DFT results

| Compound | Symmetry | System | Functional | CBM depth below vacuum [eV] |
|---|---|---|---|---|
| KHSe₃(100) surface | P1̄ | film thickness 18.9 Å | HSE06 | 3.58 |
| Hg₃SeTe₂(010) surface | Imm2 | film thickness 6.8 Å | LDA | 4.46 |
| HgZnSSe(010) surface | Pm | film thickness 14.1 Å | LDA | 4.95 |
| Si₂CSn(100) surface | Fmm2 | film thickness 12.8 Å | r2SCAN | 4.11 |
| PtTe | - | thin (101)-oriented layer, about 14 Å thick, with oxygen in place of the outermost tellurium | HSE06 | 4.97 |
| CsRbHOCl | Cm | (010) surface, 8.6 Å film | PBEsol | 0.91 |
| Sr₂Ta₂O₇(110) surface | C2/m | film thickness 5.6 Å | HSE06 | 2.14 |
| AlBiO₄(100) surface | Cmmm | film thickness 6.5 Å | vdW-DF3-opt2 | 7.31 |
| Ba₂MgS₂I₂(100) surface | I4/mmm | film thickness 12.4 Å | vdW-DF3-opt1 | 2.60 |
| MgAl2Se4 | R-3m | sheet, 2 layers | HSE06+D3 | 3.27 |
| SrZnAsF | - | thin (100)-oriented layer, about 8 Å thick, with antimony in place of the outermost arsenic | PBEsol | 2.74 |
| monoclinic NaSbS₂(001) surface | - | film thickness 14.2 Å | PBEsol+D3 | 3.90 |